HSE06+D3 predicts that ZrICl3 (Pc) has a magnetic moment per atom of 0.00 μB/atom.
HSE06 hybrid DFT predicts that BSeBr (P21) has a theoretical electronic band gap of 2.52 eV.